DFT results

When a (100) slab of orthorhombic CaAg2SiSe4 (#23) (3.5 Å film) is calculated with HISS, the calculated smallest direct gap is 3.304 eV.
When Mg substituting for Be (site 2 of 2) in Be2SnSiAs4 (I-4) (1 in 10) is calculated with DFT (r2SCAN), the substitution energy is -0.37 eV.
When W2Co3Cu2Ni (C2) is calculated with DFT-LDA (remark: doubtful: it includes the strain energy of another functional's geometry), the formation energy is 0.05 eV per atom.
When substitutional Sb on the Si site (Sb_{Si}) (4-fold site) in tetragonal ScPt2Si2 (scandium platinum silicide) (#129) (1 in 16) is calculated with N12, the density of states within about 0.4 eV of the Fermi level is 0.455 states/eV per atom.